Computed values

the interstitially B-doped Σ9 (114)[11̄0] symmetric tilt GB of bcc Mo (GB coverage of one B atom per 0.21 nm², uniaxial strain along the GB normal at 0 K with no lateral strain, 36-site bicrystal supercell, shortest dimension 4.5 Å, 14 Å between GBs, zero strain at the solute-free bicrystal length, positive in tension) was studied in DFT-PBEsol (remark: not fully relaxed), where its tensile stress at 25.5% strain equals 27.7 GPa and its tensile stress at 27% strain equals 27.8 GPa.

Within DFT-PBEsol, interstitial P at the Σ7 (321)[-111] symmetric tilt grain boundary in bcc W (GB coverage of one P atom per 0.38 nm², uniaxial strain along the GB normal at 0 K with no lateral strain, 60-site bicrystal supercell, shortest dimension 5.5 Å, 13 Å between GBs, zero strain at the solute-free bicrystal length, positive in tension) (remark: not fully relaxed) is found to have a tensile stress at 15.75% strain of 21.2 GPa, a tensile stress at 16.5% strain of 21.5 GPa and a tensile stress at 18% strain of 21.9 GPa.